{"compound": "Al2Au3NiZr2", "space_group": "P3m1, #156", "system": "neutral aluminum-on-nickel antisite (Al_Ni), 32-atom cell, from the pure elements", "method": "DFT-PBEsol", "E_form [eV]": 0.9}
{"compound": "Pd2HfP2", "space_group": "P-3m1, #164", "system": "neutral hafnium-on-phosphorus antisite (Hf_P), 30-atom cell, from the pure elements", "method": "DFT-PBEsol", "E_form [eV]": 2.2}
{"compound": "MoV2TiO10", "space_group": "P4, #75", "system": "neutral copper interstitial (Cu_i), 28-atom cell, from the pure elements", "method": "DFT (LDA)", "remark": "doubtful: it includes the strain energy of another functional's geometry", "E_form [eV]": 0.2}
{"compound": "Mo2V5Nb", "space_group": "I4/mmm, #139", "system": "neutral niobium-on-vanadium antisite (Nb_V) (next to 8 V), 32-atom cell, from the pure elements", "method": "r²SCAN+SOC", "E_form [eV]": 0.1}
{"compound": "Sc3Sb2S", "space_group": "P-3m1, #164", "system": "neutral antimony-on-scandium antisite (Sb_Sc) (next to 6 Sb), 24-atom cell, from the pure elements", "method": "AM05", "remark": "doubtful: it includes the strain energy of another functional's geometry", "E_form [eV]": 3.0}
{"compound": "Ta7HfC8", "space_group": "P2/m, #10", "system": "neutral hafnium-on-tantalum antisite (Hf_Ta) (site 1 of 5), 32-atom cell, from the pure elements", "method": "DFT-r2SCAN", "E_form [eV]": -1.0}
{"compound": "RuPdSrGe2", "space_group": "I-4m2, #119", "system": "neutral germanium vacancy (V_Ge), 25-atom cell, from the pure elements", "method": "r²SCAN-L", "remark": "doubtful: it includes the strain energy of another functional's geometry", "E_form [eV]": 2.4}
{"compound": "Ru2RhPt", "space_group": "P4mm", "system": "neutral Ru vacancy (next to 4 Rh and 8 Ru), 32-atom cell, from the pure elements", "method": "vdW-DF-cx", "remark": "doubtful: it includes the strain energy of another functional's geometry", "E_form [eV]": 3.0}
{"compound": "In3P2As", "space_group": "P6_3mc, #186", "system": "neutral arsenic-on-indium antisite (As_In) (next to 3 As and 1 P), 36-atom cell, from the pure elements", "method": "DFT-r2SCAN", "E_form [eV]": 2.1}
{"compound": "Cd3Mg3S4Te2", "space_group": "Pm, #6", "system": "neutral cadmium-on-magnesium antisite (Cd_Mg) (site 1 of 3), 48-atom cell, from the pure elements", "method": "DFT (LDA)", "E_form [eV]": 1.5}
{"compound": "V3HfC4", "space_group": "R-3m, #166", "system": "neutral vanadium vacancy (Vac_V) (site 1 of 2), 32-atom cell, from the pure elements", "method": "r²SCAN+SOC", "remark": "doubtful: it includes the strain energy of another functional's geometry", "E_form [eV]": 6.0}
{"compound": "AlNb14Ti", "space_group": "P4/mmm, #123", "system": "neutral titanium-on-niobium antisite (Ti_Nb) (site 2 of 5), 32-atom cell, from the pure elements", "method": "r²SCAN+SOC", "E_form [eV]": 0.1}